RPBE//r²SCAN+rVV10 predicts that the etch step (*Ge)2(*GeH)SiH + HF(g) → (*Ge)2SiHF + *GeH2 (HF breaking the Si-Ge dimer bond) on Si<sub>0.5</sub>Ge<sub>0.5</sub>(100) (2×1) reconstruction with one H on each atom of the dimers (initial bond lengths at one Si site: Si–H 1.49 Å, Si–Ge 2.38, 2.39, 2.44 Å, cell area 1.22 nm²) (remark: r2SCAN+rVV10 missed its lab check on barriers; one random arrangement of the alloy) has an activation barrier (from the adsorbed state) of 1.40 eV, a transition-state energy (relative to the separated reactants) of 1.44 eV, a reverse barrier of 2.10 eV and an overall barrier (largest rise from any state to a later one) of 1.44 eV.

r²SCAN on r²SCAN+rVV10 geometries predicts that the reaction Si-OH + HCl → Si-Cl + H2O of one molecule with one Si-OH bond in amorphous SiO<sub>2</sub> network averaging 1/6 OH group per Si atom (model stoichiometry Si<sub>36</sub>O<sub>75</sub>H<sub>6</sub>) (for the bond that gave the lowest TS in the search) (remark: barely checked against measurements; the glass is a bond-switching model; probably about 0.2 eV too low, to judge by coupled cluster on molecules) has an activation barrier (from the molecule's lowest state beside the bond) of 0.92 eV.

RPBE//r²SCAN+rVV10 predicts that the etch step (*Si)2(*SiCl)Si• + HBr(g) → (*Si)2(*SiCl)SiBr + H(g) (the dangling bond taking Br from HBr) on silicon (100)-(2×1) with a single chlorine on each dimer atom (A = 1.18 nm² per surface cell) (remark: r2SCAN+rVV10 missed its lab check on barriers; semilocal DFT tends to lower or remove radicals' barriers) has an activation barrier (from the adsorbed state) of 0.77 eV, a transition-state energy (relative to the separated reactants) of 0.83 eV, a reverse barrier (from the adsorbed products) of 0.04 eV and an overall barrier (largest rise from any state to a later one, desorption included) of 0.83 eV.

optB88-vdW//r²SCAN+rVV10 predicts that the reaction NH2* + HCOOH → O2CH* + NH3 on non-crystalline Si<sub>3</sub>N<sub>4</sub> with 4.3 surface NH<sub>2</sub> and 4.3 surface NH per square nanometer (slab cell with a surface area of 1.16 nm²) (remark: r2SCAN+rVV10 missed its lab check on barriers; its edge-sharing tetrahedra may be unusually reactive; one patch of a glass that a learned potential made; the slab has a lower form) has an activation barrier (from the adsorbed state) of 0.86 eV and a transition-state energy (relative to the separated reactants) of -0.16 eV.

ωB97M-V//r²SCAN+rVV10 gives the ligand transfer O* + SO2Cl2 → O-SO2Cl* + Cl*, which hands Cl to a top Si atom (originally bonded to 4 O) on a-SiO<sub>2</sub> with 1.4 free OH/nm² (A = 1.45 nm² per surface cell) (remark: not checked against measurements; one patch of a glass that a learned potential made; the site is in a strained three-membered ring; the surface is metastable, as it has a lower form) an activation barrier (from the adsorbed state) of 2.52 eV, a transition-state energy (relative to the separated reactants) of 1.84 eV, a reverse barrier of 3.46 eV and an overall barrier (largest rise from any state to a later one) of 2.52 eV.

RPBE//r²SCAN+rVV10 predicts that the reaction SiH2Cl2(g) + H* → SiH2Cl* + HCl(g) (exchange with a surface group; the two bonds swap partners) at a surface Ge atom on hydrogen-covered germanium (001) 2×1 surface (lateral cell area of 2.56 nm²) (remark: not checked against measurements) has an activation barrier (from the adsorbed state) of 1.83 eV, a transition-state energy (relative to the separated reactants) of 2.10 eV, a reverse barrier (from the adsorbed products) of 1.14 eV and an overall barrier (largest rise from any state to a later one, desorption included) of 2.10 eV.

HSE06-D3(BJ)//r²SCAN+rVV10 gives the etch step *Al + *OH + HF(g) + H2O(g) → *Al-F + H2O(g) + H2O(g) (HF turning OH into H2O, with H2O as the proton's relay) on amorphous Al<sub>2</sub>O<sub>3</sub> (7.2 OH/nm²) (A = 1.11 nm² per surface cell) (remark: not checked against measurements; a lower path may exist; one patch of a glass that a learned potential made; the surface is metastable, as it has a lower form) an activation barrier (from the adsorbed state) of 0.48 eV, a transition-state energy (relative to the separated reactants) of -1.02 eV and a reverse barrier (from the adsorbed products) of 0.45 eV.

rev-vdW-DF2//r²SCAN+rVV10 predicts that the reaction SiMe2(C2H4CF3)(NMe2) → C7H15F3NSi* + H* (by C-H scission; SiMe2(C2H4CF3)(NMe2) = (dimethylamino)dimethyl(3,3,3-trifluoropropyl)silane) on bare W(110) (1.13 nm² cell) (remark: r2SCAN+rVV10 missed its lab check on barriers) has an activation barrier (from the adsorbed state) of 0.34 eV and a transition-state energy (relative to the separated reactants) of -0.87 eV.

r²SCAN+rVV10 predicts that the etch step *PtCl3 + *Cl → PtCl4(g) (the Pt is an adatom, and takes Cl from the terrace) on Pt(111) with 5.6 Cl per nm² on its terrace (1.07 nm² cell) (remark: not checked against measurements; a higher saddle may lie on the way; its electronic state is in doubt) has an activation barrier of 0.56 eV and a reverse barrier (from the adsorbed products) of 0.43 eV.

r²SCAN+rVV10 gives the reaction NH2* → NH* + H* (ligand's decomposition on a metal; following NH3 → NH2* + H) on bare Ru(0001) (1.01 nm² cell) an activation barrier of 0.68 eV and a reverse barrier of 1.38 eV.

optB88-vdW//r²SCAN+rVV10 gives the reaction EtSH → SEt* + H* (by S-H scission, with the H going to the surface's N; EtSH = ethanethiol) on pristine TiN(100) (slab cell with a surface area of 1.16 nm²) (remark: r2SCAN+rVV10 missed its lab check on barriers) an activation barrier (from the adsorbed state) of 0.35 eV and a transition-state energy (relative to the separated reactants) of -0.49 eV.

ωB97M-V//r²SCAN+rVV10 predicts that the reaction N-H* + MoO2(acac)2 → N-MoO2(acac)* + Hacac (MoO2(acac)2 = bis(acetylacetonato)dioxomolybdenum) on AlN(0001) with 3/4 ML NH<sub>2</sub> and 1/4 ML NH<sub>3</sub> on the top-layer Al atoms (slab cell with a surface area of 1.00 nm²) (remark: r2SCAN+rVV10 missed its lab check on barriers; a higher saddle may lie on the way; an unconfirmed saddle; crowded by its periodic images; the polar slab has an unscreened field) has an activation barrier (from the adsorbed state) of 1.99 eV.

ωB97M-V//r²SCAN+rVV10 gives the reaction C3H9Si* + H2 → C3H10Si + H* at a full inhibitor layer of (dimethylamino)trimethylsilane (bound by SiMe3(NMe2) + H* → SiC3H9* + C2H7N; 3.4 per nm²) on OH-terminated amorphous TiO<sub>2</sub> (4.1 OH nm⁻²) (slab cell with a surface area of 1.46 nm²) (remark: r2SCAN+rVV10 missed its lab check on layers' densities and losses; one patch of a glass that a learned potential made) an activation barrier (from the adsorbed state) of 2.31 eV, a transition-state energy (relative to the separated reactants) of 2.18 eV, a reaction energy (from the separated reactants to the adsorbed products) of 0.73 eV, a reaction energy (from the separated reactants to the separated products) of 1.15 eV and a desorption energy of the gaseous product of 0.42 eV.

r²SCAN+rVV10 gives the etch step *AlBr + *Br → AlBr2(g) (the Al is an adatom, and takes Br from the terrace) on RuAl(110) with 1.0 bromine atoms per square nanometre on the terrace (A = 1.00 nm² per surface cell) (remark: not checked against measurements; a higher saddle may lie on the way; its electronic state is in doubt; r2SCAN+rVV10's magnetism here may be an artefact) an activation barrier of 0.49 eV and a reverse barrier (from the adsorbed products) of 0.07 eV.

HSE06-D3(BJ)//r²SCAN+rVV10 predicts that the reaction O-H* + WF6 → O-WF5* + HF (first ligand exchange) on hydroxylated monoclinic HfO2(001), with 7.6 bridging OH per nm² (lateral cell size 1.06 nm²) (remark: r2SCAN+rVV10 missed its lab check on barriers; a barrierless path may exist; other bonds change too; the saddle may be that of another motion) has an activation barrier (from an intermediate) of 0.99 eV, a transition-state energy (relative to the separated reactants) of -0.62 eV and a reverse barrier (from an intermediate) of 0.99 eV.

optB88-vdW//r²SCAN+rVV10 gives the reaction HfCp(OMe)3 → Hf(OMe)3* + C5H5* (HfCp(OMe)3 = (cyclopentadienyl)trimethoxohafnium) on clean Co(0001) (slab cell with a surface area of 0.84 nm²) (remark: r2SCAN+rVV10 missed its lab check on barriers; crowded by its periodic images; the saddle covers only part of the step; the saddle may be that of another motion) an activation barrier (from the adsorbed state) of 0.57 eV and a transition-state energy (relative to the separated reactants) of -1.16 eV.